Crystal  Case  Functional  Remark  Final-state term of ΔEB(Zn 2p3/2) relative to the substrate peak [eV]
hydroxylated wurtzite ZnO(0001), with 5.6 bridging OH per nm²  surface Zn atom (bonded to 3 O, and to O of the adsorbate; 1.3 Å below the adsorbate-free surface's top heavy atom) beside intact adsorbed EtOH, coverage 0.92 per nm²  r2SCAN ΔSCF on r2SCAN+rVV10 geometries  the slab has an unscreened polarization field; at best metastable, as a reacted form is lower; a bond of the surface opens  0.20